Calculated properties

stannite Cu2CdSiTe4 (I-42m), (100) surface, 15.2 Å film | PBEsol | avg. NN distance r_NN: 2.534 Å | slab thickness d between the centres of the outermost atoms: 15.41 Å | shortest interatomic contact: 2.405 Å
Cs2Te3 (No. 71), (100) surface plane, 6.6 Å thick film | r²SCAN | avg. NN distance r_NN: 3.278 Å | slab thickness d between the centres of the outermost atoms: 4.942 Å | shortest interatomic contact: 2.941 Å
Rb2AgRhCl6 (Fm-3m), (110) surface, 7.0 Å film | r²SCAN | avg. NN distance r_NN: 2.587 Å | slab thickness d between the centres of the outermost atoms: 6.734 Å | shortest interatomic contact: 2.307 Å
V8AlGe2 (No. 12), (100) surface plane, 10.8 Å thick film | PBEsol | avg. NN distance r_NN: 2.438 Å | slab thickness d between the centres of the outermost atoms: 9.941 Å | shortest interatomic contact: 2.277 Å
Hf5Rh4Cu (No. 123), (110) surface plane, 6.9 Å thick film | r²SCAN | avg. NN distance r_NN: 2.719 Å | slab thickness d between the centres of the outermost atoms: 4.729 Å | shortest interatomic contact: 2.628 Å
B1 GaP, (001) surface plane, 12.7 Å thick film | r²SCAN | avg. NN distance r_NN: 2.508 Å | slab thickness d between the centres of the outermost atoms: 10.30 Å | shortest interatomic contact: 2.474 Å
V9Mo (No. 12), (100) surface plane, 12.2 Å thick film | r²SCAN | avg. NN distance r_NN: 2.474 Å | slab thickness d between the centres of the outermost atoms: 10.74 Å | shortest interatomic contact: 2.395 Å
PtAu8Ag6 (No. 148), (10-11) surface plane, 11.7 Å thick film | r²SCAN | avg. NN distance r_NN: 2.752 Å | slab thickness d between the centres of the outermost atoms: 10.94 Å | shortest interatomic contact: 2.703 Å
TiTa2 (No. 139), (110) surface plane, 9.3 Å thick film | r²SCAN | avg. NN distance r_NN: 2.718 Å | slab thickness d between the centres of the outermost atoms: 6.847 Å | shortest interatomic contact: 2.695 Å
Ba2MgB2S6 (No. 12), (100) surface plane, 5.0 Å thick film | HSE06 | avg. NN distance r_NN: 2.115 Å | slab thickness d between the centres of the outermost atoms: 4.733 Å | shortest interatomic contact: 1.779 Å
CaIrO4 (No. 14), (010) surface plane, 10.3 Å thick film | r²SCAN | avg. NN distance r_NN: 1.919 Å | slab thickness d between the centres of the outermost atoms: 9.603 Å | shortest interatomic contact: 1.773 Å
Y2RhSn (P21/m), (010) surface, 5.8 Å film | r²SCAN | avg. NN distance r_NN: 2.725 Å | slab thickness d between the centres of the outermost atoms: 3.754 Å | shortest interatomic contact: 2.679 Å
Ni2GaGe2 (Pmmn), (100) surface, 6.0 Å film | r²SCAN | avg. NN distance r_NN: 2.404 Å | slab thickness d between the centres of the outermost atoms: 4.455 Å | shortest interatomic contact: 2.291 Å
V5Cr4 (No. 139), (110) surface plane, 6.1 Å thick film | r²SCAN | avg. NN distance r_NN: 2.452 Å | slab thickness d between the centres of the outermost atoms: 4.005 Å | shortest interatomic contact: 2.444 Å
Zr2Sn3S7Se3 (No. 8), 2D sheet, 1L | HSE06+D3 | avg. NN distance r_NN: 2.572 Å | out-of-plane distance between the outermost atoms: 3.314 Å | lattice parameter a: 3.697 Å | lattice parameter b: 32.09 Å
AuAgIn4 (No. 123), (101) surface plane, 11.3 Å thick film | r²SCAN | avg. NN distance r_NN: 2.843 Å | slab thickness d between the centres of the outermost atoms: 9.635 Å | shortest interatomic contact: 2.824 Å